{"compound": "ZrO2(-111) (monoclinic, clean surface)", "system": "surface Zr atom (bonded to 6 O, and to P of the adsorbate; 1.1 Å below the adsorbate-free surface's top heavy atom) beside intact adsorbed PH3, adsorbed at a surface density of 0.75 × 10¹⁴ per cm²", "method": "r2SCAN ΔSCF on r2SCAN+rVV10 geometries", "remark": "its lab check passed, but had no case like this; its calibration, in a metal, may not carry over; less sure for a transition metal in a compound", "Zr 3d5/2 binding energy (referenced to the vacuum level of the adsorbate-free surface, calibrated to one measured line) [eV]": 186.85}